YUO4 in Fddd by r²SCAN => largest site-resolved magnetic moment 0.89 μB, volume magnetization μ0M 0.15 T, energy of the lowest non-ferromagnetic order relative to the ferromagnetic state 2 meV per magnetic atom
Al3 Ge2 Li1 Na6 O12 in Pc, monoclinic by r²SCAN => bulk modulus K 75 GPa
Fe9 Zn1 in P4/mmm, tetragonal by r²SCAN => G-modulus 52 GPa, modulus of elasticity 142 GPa
Ag8 Au1 Bi7 Cl48 Cs16 in I4/mmm, tetragonal by r²SCAN => formation energy -1.55 eV/atom